Computed values

ScInSb2Te6 (R3m), on the lattice of ScBiSb2Te6 by optB86b-vdW → density of states within about 0.2 eV of the Fermi level 0.207 states/eV per atom
orthorhombic Cu3Ge, +1.5% biaxial strain parallel to (001) by MS0 → density of states within about 0.2 eV of the Fermi level 0.258 states/eV per atom
CoSn2 (I4/mcm), uniaxial strain ∥ [110]: +3% by MS2 → density of states within about 0.2 eV of the Fermi level 0.421 states/eV per atom
ScPdPtSn (F-43m) by PBEsol → density of states within about 0.2 eV of the Fermi level 0.475 states/eV per atom, mean Fermi velocity 5.517 10⁵ m/s, shear modulus (Hill average) 28.03 GPa, Young's modulus (Hill average) 79.27 GPa, elastic constant C11 161.7 GPa, elastic constant C12 149.0 GPa
In2GaBBi2Sb2 (Pmm2) by LDA → density of states within about 0.2 eV of the Fermi level 0.099 states/eV per atom
LaPt5Al2 (I4/mmm) by LDA → density of states within about 0.2 eV of the Fermi level 0.280 states/eV per atom
BaLa3Pd (Pm-3m) by PBEsol → density of states within about 0.2 eV of the Fermi level 2.341 states/eV per atom, shear modulus (Hill average) 6.31 GPa, Young's modulus (Hill average) 17.85 GPa, elastic constant C11 47.43 GPa, elastic constant C12 27.73 GPa, elastic constant C44 4.65 GPa
NbB4 (P63/mmc) by LDA (VWN) → density of states within about 0.2 eV of the Fermi level 0.308 states/eV per atom
Cd4MnSeTe4 (R3m) by PBEsol (remark: not the ground state) → density of states within about 0.2 eV of the Fermi level 0.020 states/eV per atom, spin polarisation near the Fermi level 60.94 %, largest spin moment on one atom 4.361 μB
Ti3Ir2Si3 (P-62m) by optB88-vdW → density of states within about 0.2 eV of the Fermi level 0.703 states/eV per atom
WRh3 (Pm-3m) by AM05 → density of states within about 0.2 eV of the Fermi level 0.708 states/eV per atom, mean Fermi velocity 3.938 10⁵ m/s, shear modulus (Hill average) 181.7 GPa, Young's modulus (Hill average) 460.8 GPa, elastic constant C11 513.9 GPa, elastic constant C12 240.2 GPa
MgCuPd2 (P4/mmm) by r2SCAN (remark: doubtful) → density of states within about 0.2 eV of the Fermi level 0.270 states/eV per atom